heavily beryllium-doped germanium (Fd-3m, 3.12% of sites substituted, 1.4×10²¹ cm⁻³), periodic neutral impurities, r2SCAN lattice of the undoped host, spin-orbit coupling neglected, conduction band minimum taken at the L point
functional: r2SCAN
remark: the same calculation in HSE06 missed its lab check
optical gap widening in a charged cell of the undoped host with as many holes and a uniform negative background: 1.296 eV
m*_opt (undoped host + jellium, same hole concentration): 0.363 m_0
unscreened free-carrier plasma energy of the dopant-free host under p-type jellium doping to the same carrier concentration: 3.22 eV